First-principles data

Q: What does PET-OMat-S (machine-learned potential) give for chromium germanide (Cr3Ge2) in P-6m2, hexagonal?
A: The formation enthalpy is 0.07 eV atom⁻¹.

Q: What does SevenNet-l3i5+D3(BJ) (machine-learned potential) give for ScYTa2O8 in C2?
A: The formation enthalpy is -3.24 eV atom⁻¹.

Task: estimate the r2SCAN result for NiZn in R-3m (started as C2/m) (remark: doubtful: it includes the strain energy of another functional's geometry).
Answer: formation enthalpy -0.12 eV atom⁻¹

Task: estimate the r2SCAN result for B2NP in P-3m1, trigonal (remark: doubtful: it includes the strain energy of another functional's geometry).
Answer: formation enthalpy -0.23 eV atom⁻¹

Q: What does MACE-MPA-0 (machine-learned potential) give for niobium disulfide in I41/a, tetragonal (remark: doubtful: it relaxed to a cell whose proportions differ from the given one's by over 8%)?
A: The formation enthalpy is -0.86 eV atom⁻¹.
Experiment gives NbS2 (phase not stated) a formation enthalpy of -356 kJ/mol (298.15 K).

Task: estimate the PBE result for intermetallic In2Cu3Sn2 in C2/m, monoclinic.
Answer: formation enthalpy 0.13 eV atom⁻¹

Task: estimate the PET-OMat-S (machine-learned potential) result for ZnSiN2 in P-6m2 (remark: doubtful: it includes the strain energy of another functional's geometry).
Answer: formation enthalpy 0.39 eV atom⁻¹

Task: estimate the PBEsol result for gallium bromide (Ga4Br7) in R-3m, rhombohedral.
Answer: formation enthalpy -0.79 eV atom⁻¹

Q: What does PBE give for zirconium niobium oxide (ZrNb3O8) in Pmm2, orthorhombic?
A: The formation enthalpy is -2.68 eV atom⁻¹.

Q: What does LDA give for Pt4GeSi3 in R3m, rhombohedral?
A: The formation enthalpy is -0.51 eV atom⁻¹.

Task: estimate the MACE-MPA-0 (machine-learned potential) result for intermetallic MnFe2Ni3 in P4/mmm, tetragonal.
Answer: formation enthalpy -0.03 eV atom⁻¹

Q: What does PBEsol give for a sheet of cadmium chloride?
A: The formation enthalpy is -1.12 eV atom⁻¹.